Calculated properties

Hf6Co5Ru (Immm, no. 71); r2SCAN; states at the Fermi level per eV per atom of its element (Hf 5d) 0.49; states at the Fermi level per eV per atom of its element (Co 3d) 0.17; states at the Fermi level per eV per atom of its element (Ru 4d) 0.17
FeRu6P4 (P-6m2); r2SCAN; states at the Fermi level per eV per atom of its element (Fe 3d) 0.34; states at the Fermi level per eV per atom of its element (Ru 4d) 0.48; states at the Fermi level per eV per atom of its element (P 3p) 0.097
Ti2NbAlC (P4/mmm, no. 123); r2SCAN; states at the Fermi level per eV per atom of its element (Ti 3d) 0.46; states at the Fermi level per eV per atom of its element (Nb 4d) 0.33; states at the Fermi level per eV per atom of its element (Al 3p) 0.019; states at the Fermi level per eV per atom of its element (C 2p) 0.030
YZnSn (P6_3/mmc, no. 194); r2SCAN; states at the Fermi level per eV per atom of its element (Y 4d) 0.29; states at the Fermi level per eV per atom of its element (Zn 3d) 0.005; states at the Fermi level per eV per atom of its element (Sn 5s) 0.006; states at the Fermi level per eV per atom of its element (Sn 5p) 0.087
Mo3PtB3 (Cmcm, no. 63); r2SCAN; states at the Fermi level per eV per atom of its element (Mo 4d) 0.66; states at the Fermi level per eV per atom of its element (Pt 5d) 0.23; states at the Fermi level per eV per atom of its element (B 2p) 0.077
MgFeRh2 (Fm-3m); r2SCAN; states at the Fermi level per eV per atom of its element (Fe 3d) 0.36; states at the Fermi level per eV per atom of its element (Rh 4d) 0.46
Ti8GaGe2 (C2/m); r2SCAN; states at the Fermi level per eV per atom of its element (Ti 3d) 0.65; states at the Fermi level per eV per atom of its element (Ga 4s) 0.005; states at the Fermi level per eV per atom of its element (Ga 4p) 0.089; states at the Fermi level per eV per atom of its element (Ge 4s) 0.009; states at the Fermi level per eV per atom of its element (Ge 4p) 0.10
Ni9GaAs2 (P4/mmm, no. 123); r2SCAN; states at the Fermi level per eV per atom of its element (Ni 3d) 0.51; states at the Fermi level per eV per atom of its element (Ga 4s) 0.009; states at the Fermi level per eV per atom of its element (Ga 4p) 0.091; states at the Fermi level per eV per atom of its element (As 4s) 0.013; states at the Fermi level per eV per atom of its element (As 4p) 0.29
Mg2Ni3Al9 (C2/c, no. 15); r2SCAN; states at the Fermi level per eV per atom of its element (Ni 3d) 0.17; states at the Fermi level per eV per atom of its element (Al 3p) 0.17
K2Pd3Tl (R-3m); r2SCAN; states at the Fermi level per eV per atom of its element (Pd 4d) 0.15; states at the Fermi level per eV per atom of its element (Tl 6s) 0.060; states at the Fermi level per eV per atom of its element (Tl 6p) 0.58
Sr5Si2As6 (Pbam, no. 55); r2SCAN+rVV10; states at the Fermi level per eV per atom of its element (Sr 4d) 0.005; states at the Fermi level per eV per atom of its element (Si 3p) 0.001; states at the Fermi level per eV per atom of its element (As 4s) 0.00; states at the Fermi level per eV per atom of its element (As 4p) 0.034
TiNi12Al3 (P4/mmm, no. 123); r2SCAN; states at the Fermi level per eV per atom of its element (Ti 3d) 0.23; states at the Fermi level per eV per atom of its element (Ni 3d) 0.66; states at the Fermi level per eV per atom of its element (Al 3p) 0.12
La4IrSn8 (Pmm2); r2SCAN; states at the Fermi level per eV per atom of its element (La 5d) 0.57; states at the Fermi level per eV per atom of its element (La 4f) 0.079; states at the Fermi level per eV per atom of its element (Ir 5d) 0.62; states at the Fermi level per eV per atom of its element (Sn 5s) 0.029; states at the Fermi level per eV per atom of its element (Sn 5p) 0.37
Zr3Co8Ni (R3m, no. 160); r2SCAN; states at the Fermi level per eV per atom of its element (Zr 4d) 0.66; states at the Fermi level per eV per atom of its element (Co 3d) 0.86; states at the Fermi level per eV per atom of its element (Ni 3d) 0.90
CoIr5 (Cmmm, no. 65); r2SCAN; states at the Fermi level per eV per atom of its element (Co 3d) 0.72; states at the Fermi level per eV per atom of its element (Ir 5d) 0.75
Sc3Ru2 (I4/mmm); r2SCAN; states at the Fermi level per eV per atom of its element (Sc 3d) 0.46; states at the Fermi level per eV per atom of its element (Ru 4d) 0.20